Simulation summary

According to r2SCAN, Fe2PdSn [P3m1] (remark: the magnetic order is undecided) has a magnetic moment of 0.00 μ_B/atom.
According to r2SCAN+U, the barium molybdenum rhenium oxide Ba₄Mo₂ReO₁₂ [#166] has a spin-spiral rotation angle per unit length of 209 ° per nm, a spin-spiral period of 17 Å and a spin-spiral turn angle between the closest neighbors that turn, measured from collinear alignment of 60 degrees.
At the r2SCAN+U+rVV10 level, the bismuth vanadium oxide BiV₃O₆ [#33] shows a mass per unit volume of 6.57 g cm⁻³ and an energy above the lowest-energy combination of other phases of 137 meV per atom.
At the r2SCAN level, the (101̄2) surface plane of LaGaAl intermetallic [#194] shows a work function of 3.66 eV.
According to r2SCAN+rVV10, the bismuth iridium oxide Bi₂IrO₅ [#12] has a mass per unit volume of 10.51 g cm⁻³, an energy above the lowest-energy combination of other phases of 89 meV per atom, a cohesive energy Ec of 4.50 eV/atom and a DOS at EF of 0.23 per eV per atom.
According to r2SCAN+rVV10, the niobium nickel phosphide Nb₂Ni₃P₄ [#64] has a magnetic moment of 0.00 μ_B/atom.
According to r2SCAN+rVV10, Ru2IrO7 [P21212] has a mass per unit volume of 8.06 g cm⁻³, an energy above the lowest-energy combination of other phases of 1 meV per atom, a cohesive energy Ec of 5.15 eV/atom and a DOS at EF of 0.36 per eV per atom.
According to r2SCAN, the (100) surface plane of Y₃SiH₄ [#123] has a surface energy per unit area of 1.22 J/m².